## ordered Ge1.5Si1.5N4 [R3]
r²SCAN results
computed minimum direct band gap: 3.744 eV

## SnO (tin monoxide) [Cmc2_1], at 1.5 gigapascals
PBE+D3(BJ) results
computed minimum direct band gap: 1.442 eV
measured: SnO (P4/nmm) at ambient pressure: smallest direct gap = 2.27 eV